Computed values

When Al2In13Ga9Se24 (P31m) (intermediate pair) is calculated with rVV10, the pair interaction energy E_int (negative values indicate attraction) is 0.148 eV.
When Cu4Zn2Si2TeSe7 (Cc) (intermediate pair) is calculated with PBEsol+D3(BJ) (remark: doubtful: it includes the strain energy of another functional's geometry), the pair interaction energy E_int (negative values indicate attraction) is -0.043 eV.
When Hf9TiN4 (P1) (large pair separation) is calculated with DFT-HSE06 (remark: doubtful: it includes the strain energy of another functional's geometry), the pair interaction energy E_int (negative values indicate attraction) is -0.042 eV.
When Li2Ga22Ge3 (P1) (dopants on nearby sites) is calculated with DFT-PBEsol (remark: doubtful: the cells may differ in a second way, such as a distortion that only some of them made, so their differences needn't come from the stated change), the pair interaction energy E_int (negative values indicate attraction) is -0.445 eV.
We ran vdW-DF3-opt2 on Ir2W2PO9 (P1) (dopants on nearby sites) (remark: doubtful: it includes the strain energy of another functional's geometry) and found that its pair interaction energy E_int (negative values indicate attraction) is -0.943 eV.
We ran PBE0 on Ca2In4O7N (Cm) (dopants on nearby sites) (remark: doubtful: it includes the strain energy of another functional's geometry) and found that its pair interaction energy E_int (negative values indicate attraction) is -1.316 eV.
When In2Al9GeAs2Sb10 (Cm) (large pair separation) is calculated with DFT-HSE06 (remark: doubtful: it includes the strain energy of another functional's geometry), the pair interaction energy E_int (negative values indicate attraction) is 0.146 eV.
We ran r2SCAN+D4 on Cd6Hg12Zn3Te19I2 (P1) (large pair separation) (remark: doubtful: it includes the strain energy of another functional's geometry) and found that its pair interaction energy E_int (negative values indicate attraction) is 0.053 eV.